DFT results

Within r2SCAN+rVV10, Sr2LaAgSe4 (P2/m, #10) is found to have a mean Bader basin volume V_Bader of Ag of 21.9 Å³, a mean Bader basin volume V_Bader of Sr of 19.2 Å³, a mean Bader basin volume V_Bader of La of 22.0 Å³ and a mean Bader basin volume V_Bader of Se of 36.2 Å³.